harmonic transition-state theory on rev-vdW-DF2 predicts that CCO* dissociation to C2* + O* at the (111) surface of platinum (remark: this method missed its lab check on barriers) has a log₁₀ of the forward rate constant kf (s⁻¹) at 200 °C of -27.8, a log₁₀ of the forward rate constant kf (s⁻¹) at 300 °C of -20.8, a log₁₀ of the forward rate constant kf (s⁻¹) at 400 °C of -15.9 and a 300 °C reverse rate constant per site at unit coverages, log10(k/s⁻¹) of 0.0.
DD-PBE0 gives one added water molecule (whole or as two hydroxyls) in amorphous In-Zn oxide (In:Zn = 1:3) (at a site beside a void where it rests at charge 0 as two hydroxyls, with O bonded to Zn at 2.00 Å, Zn at 2.02 Å, Zn at 2.04 Å, and O bonded to In at 2.16 Å, Zn at 2.21 Å, Zn at 2.26 Å, Fermi level at the conduction band minimum, against water vapour) (remark: a learned potential made the glass; not checked against measurements, and a related check on crystals missed; without dispersion; one site in one model) an E_f (q = 0) of -0.79 eV.
HSE06 on r2SCAN geometries predicts that Mg on Ga's site at the threading edge (a-type) dislocation in GaN in P63mc (Burgers vector 1/3⟨11-20⟩, line along [0001], glide plane (1-100), core structure: 5/7 ring, one defect per 10.4 Å of line) (remark: the same calculation in r2SCAN missed its lab check in Si; an atom probe ranks the edge and mixed cores the other way) has a defect–dislocation binding energy (>0 attractive), Fermi level 51% up the band gap, core charge 0, bulk charge -1 of 0.99 eV, a binding energy to the dislocation in charge state 0 (positive = attractive) of 2.52 eV and a binding energy to the dislocation in charge state -1 (positive = attractive) of 0.81 eV.
r2SCAN+rVV10 predicts that CF adsorbed on Ru(0001) precovered with 1 ML H in fcc hollows (coverage 0.99 per nm², intact) (remark: at best metastable, as a reacted form is lower in r2SCAN+rVV10; a bond of the surface opens) has a Bader net charge on the adsorbed molecule or its fragments of -0.42 e, a ΔΦ_ads of 0.05 eV and a modulus of the adsorbate's Hirshfeld-projected spin magnetic moment of 0.00 Bohr magnetons.
HSE06 (partly with r2SCAN force constants) + T-matrix gives the As interstitial in c-BN (charge +3) (remark: not checked against measurements; the defect's scattering is probably a little low; a weak resonance can come from the cell's size) a frequency of resonant phonon scattering of 8.0 THz.
hybrid DFT (HSE06) gives interstitial Fe in alpha-Al2O3 in R-3c (charge 0, spin 1, about S6 symmetry, nucleus: Al with 6 O at 1.84 to 1.98 Å, 3.68 Å from the atom with the most spin, mean of 6 alike) a ²⁷Al quadrupolar coupling constant of -3.37 MHz, a η of 0.67, an integrated spin magnetization in the atom's Voronoi volume of 0.001 electrons and a p-projected spin magnetization within the atom's PAW sphere of 0.001 electrons.
r2SCAN+rVV10 predicts that the reaction Si-CH3 + HCl → Si-Cl + CH4 of one molecule with one Si-CH3 bond in amorphous carbon-doped silicon oxide (SiCOH) with a methyl/Si molar ratio of unity (represented by Si22C22O33H66) (at one 1.85 Å bond picked for a low transition state, with the attacked Si bonded to 2 O and 2 C, and the leaving C to 3 H and 1 Si at angles of 111°, 111° and 113° to the bond) (remark: this method missed its lab check on reaction energies; the glass is a bond-switching model) has an energy change on reaction (starting from the free gas and the empty glass, by-product lost to the gas phase, negative if energetically favoured) of -1.16 eV.
transition-state theory on HSE06-D3(BJ)//r2SCAN+rVV10 gives the reaction SiH2Cl2(g) → SiHCl2* + H* (dissociative adsorption; SiHCl2 goes to the Ge atom and H to the Si atom) at two bonded surface atoms (bare Si and bare Ge) on otherwise H-passivated Si(110) surface (1.25 nm² cell) (remark: r2SCAN+rVV10 missed its lab check on barriers) a log10 of the surface reaction rate constant in s⁻¹, starting from the adsorbed state, at 800 °C of 9.7 and a log10 of the surface reaction rate constant in s⁻¹, starting from the adsorbed state, at 1000 °C of 10.0.
PBEsol on r2SCAN geometries gives an Si atom dissolved interstitially in amorphous W2C (relaxed from the largest voids, mean over sites) (remark: not checked against measurements; a learned potential made the glass; the glass settled further at some sites) a solution energy referenced to bulk Si of -0.03 eV.
LDA on r2SCAN+rVV10 geometries gives an unsupported 10-cation-layer (101) slab cleaved from ferroelectric o-ZrO2 (Pca21) (polar axis c, bare, faces named by its polarization as cut) (remark: not checked against measurements; the film left that phase as it relaxed, and what it became depends on the search) a slab energy in excess of the bulk crystal divided by the total area of both surfaces of 1.735 J m-2, an E − E(bulk monoclinic P21/c) of 441.6 meV per cation and a vacuum level offset ΔE_vac (positive polar face minus negative polar face) of -0.01 eV.
RPBE gives Al_Rh at the Σ3 (112)[1-10] STGB in CsCl-type RhAl (one antisite atom per 0.87 nm²) (remark: not checked against measurements) an E_seg,min (from a substitutional site in bulk RhAl, negative if bound) of -1.19 eV.
DFT (r2SCAN) gives an In atom (bonded to 5 O and 1 H; to 5 O without the defect; 1.92 Å from the defect) at an O vacancy holding one H (charge +1; as H on metal; the missing O was bonded to 2 In and 1 Ga; nearest metals Ga at 2.0 Å, In at 2.1 Å, In at 2.7 Å, Ga at 3.0 Å and Zn at 3.3 Å) in amorphous InGaZnO4 of low density (5.53 g/cm³) (remark: not checked against measurements; a learned potential made the glass; without the cell's charged background, about 0.2 eV higher per unit of positive charge; with the core hole its sign may differ) an initial-state ΔBE(In 1s) vs. the In mean in the defect-free film of 0.20 eV and an initial-state In 1s core-level binding energy shift relative to the same atom in the defect-free structure of 0.50 eV.
optB88-vdW//rev-vdW-DF2 predicts that the bond scission of adsorbed AlH(CH3)F that gives AlHF* and CH3* on the Al-terminated (100) surface of RuAl (remark: this method puts whole depositions too far uphill) has an energy of reaction with all species adsorbed separately of 0.60 eV.
scalar-relativistic r2SCAN predicts that an isolated neutral Sc–La atom pair (lowest electronic state found, classical scattering by the repulsive part of the potential, Sc striking La at rest, by laboratory energy) (remark: not checked against measurements) has a Sn at 132 eV of 227 eV Å², a Sn at 397 eV of 417 eV Å², a Sn at 1324 eV of 714 eV Å² and a Sn at 3971 eV of 1100 eV Å².
ωB97M-V//ωB97X-D3(BJ) predicts that the gas-phase dissociation Mo(CO)4(CNMe)⁻ → Mo(CO)3(CNMe)⁻ + CO (CNMe: methyl isocyanide) (remark: not checked against measurements) has an energy change on dissociation at 0 K of 1.72 eV.
ωB97M-V//ωB97X-D3(BJ) gives the gas-phase dissociation Mo(CO)2(N2) → Mo(CO)(N2) + CO (remark: not checked against measurements; a ground state's spin is unsure) a bond dissociation energy at 0 K of 2.06 eV.